Computed values

Task: estimate the DFT (r2SCAN) result for SrIrO4 in Cm, No. 8.
Answer: mean atomic volume 16 Å3/atom

Task: estimate the hybrid DFT (HSE06) result for KNa3Ta4Si8O28 in P1, No. 1.
Answer: calculated electronic band gap 6.0 eV

Task: estimate the hybrid DFT (HSE06) result for HfTa2O7 in Pnna, No. 52.
Answer: calculated smallest direct gap 4.51 eV and calculated E_g (with SOC) 4.51 eV

Q: What does r2SCAN+rVV10 give for ZrSn2Se4 in Pbam, No. 55?
A: The shear modulus G is 12 GPa and the Young's modulus E is 30 GPa.

Task: estimate the DFT (r2SCAN) result for Li4LuSc3C2O4 in R3m.
Answer: ρ_calc 4.76 g/cm^3, energy relative to competing phases 24 meV atom⁻¹ and cohesive energy 5.56 eV atom⁻¹

Task: estimate the DFT (r2SCAN) result for Li2Pd2H5 in P4/mmm, No. 123 (spin-orbit: if heavy).
Answer: logarithmic average phonon frequency ω_log in r2SCAN, including any spin-orbit correction 47.0 meV, intrinsic London penetration depth from r²SCAN, with any correction for spin-orbit coupling 37 nm, clean-limit coherence length (r2SCAN, with any SOC correction) 240 nm, spread of the SC gap Δ(k) over the FS (r2SCAN, incl. any SOC correction) 46 % and product λ⟨ω²⟩ of EPC constant and mean square phonon frequency in r2SCAN, with any SOC correction 3847 meV²

Q: What does r2SCAN+rVV10 give for Si3As4O12 in C2?
A: The net spin moment is 0.0 Bohr magnetons per atom.

Task: estimate the r2SCAN+rVV10 result for the (105) surface plane of In3SbTe2 in Immm, No. 71.
Answer: surface energy 0.5 J/m^2

Task: estimate the DFT (r2SCAN) result for Ti3Ta5 in P-4m2, No. 115.
Answer: ρ_calc 12.20 g/cm^3, energy relative to competing phases 66 meV atom⁻¹, cohesive energy 6.67 eV atom⁻¹ and electronic density of states at the Fermi level N(E_F) 1.05 per eV per atom

Task: estimate the r2SCAN+rVV10 result for NaSc2PS2 in R-3m, No. 166.
Answer: bulk modulus B_0 68 GPa

Task: estimate the hybrid DFT (HSE06) result for Sr3Bi4O9 in Cc.
Answer: calculated electronic band gap 3.6 eV

Task: estimate the HSE06 without dispersion (on r2SCAN+D3's structures) result for BF3 in P63/m (scheme: MBD, parts: molecules).
Answer: lattice energy (HSE06, no dispersion correction) 0.4 kJ/mol

Q: What does DFT (r2SCAN) give for the (110) surface of Cs4Na4Sb in I4/m?
A: The electron work function is 1.8 eV.

Task: estimate the DFT (r2SCAN) result for TiO2 in P4_2/nmc, No. 137.
Answer: net spin moment 0.0 Bohr magnetons per atom

Q: What does r2SCAN with the coupling to phonons give for NaLiC12 in P-6m2 (spin-orbit: if heavy)?
A: The linear specific heat coefficient γ_el (r2SCAN, incl. any SOC correction) is 7.99 mJ/(mol K²).

Q: What does DFT (r2SCAN) give for Sc2ReAl in Fm-3m?
A: The shear modulus G is 55 GPa and the Young's modulus E is 144 GPa.

Task: estimate the r2SCAN+rVV10 result for the (01-12) surface plane of ordered SnSb0.5As1.5 in P-3m1, No. 164.
Answer: electron work function 4.3 eV

Q: What does DFT (r2SCAN) give for the (221) surface of MnAg3 in Pm-3m?
A: The electron work function is 4.2 eV.

Task: estimate the r2SCAN+rVV10 result for LiTaFeGe in F-43m, No. 216.
Answer: calculated electronic band gap 1.2 eV

Task: estimate the DFT (r2SCAN) result for the (011) surface of LuTiTaO6 in P21/c.
Answer: surface energy 1.2 J/m^2

Task: estimate the hybrid DFT (HSE06) result for RaHfO3 in Pm-3m, No. 221.
Answer: mean atomic volume 15 Å3/atom

Task: estimate the r2SCAN+rVV10 result for GaGeAsTe in R3m.
Answer: bulk modulus B_0 31 GPa

Q: What does r2SCAN, of the electrons alone, at long wavelengths give for K2NaSbSeS3 in Cm, No. 8?
A: The optical birefringence is 0.085 and the refractive index is 2.034.

Q: What does DFT (r2SCAN) give for Sc2OS in R3m?
A: The calculated smallest direct gap is 0.47 eV.

Task: estimate the r2SCAN with independent particles and HSE06's gap, at long wavelengths result for GdCr2SbO6 in Pc, No. 7 (gap: HSE06, wavelength: 589, thickness: 500).
Answer: index of refraction n(λ → ∞) at the independent-particle level 2.33 and Δn(ω→0) in the IPA 0.068

Q: What does DFT (r2SCAN) give for ordered ScCd0.5Zn0.5 in Fm-3m, No. 225?
A: The mean atomic volume is 20 Å3/atom.

Q: What does hybrid DFT (HSE06) give for olivine-type NaSmGeO4?
A: The ΔE_f is -2.5 eV atom⁻¹.

Q: What does r2SCAN+U give for AgCuO2 in P6_3/mmc, No. 194?
A: The ΔE_f is -0.5 eV atom⁻¹.

Q: What does DFT (r2SCAN) give for Ac4IrCTeI in P3m1, No. 156?
A: The shear modulus G is 18 GPa and the Young's modulus E is 48 GPa.

Q: What does perturbation theory (r2SCAN) give for FeAsP in Pmn2_1, No. 31 (temperature: 900, bands: hse06, carriers: holes, doping: 19)?
A: The ε_∞ used in AMSET is 20.3.

Q: What does DFT (r2SCAN) give for Ni4GaO8 in I-4m2, No. 119?
A: The net spin moment is 0.2 Bohr magnetons per atom.

Task: estimate the DFT (r2SCAN) result for CaPo in P63/mmc.
Answer: bulk modulus B_0 35 GPa